DFT results

Compound	Space group	Case	Theory	Calculated maximum gap around the Fermi energy [eV]	Calculated occupied-unoccupied gap [eV]
Li2PbSnS2Se2	C2	-	HSE06 hybrid DFT	2.574	2.574
GaAg2MgF7	Imma, #74	Br substitutional on F (BrF) (next to 1 Ga), 1 of 28 replaced	r2SCAN meta-GGA	2.080	2.080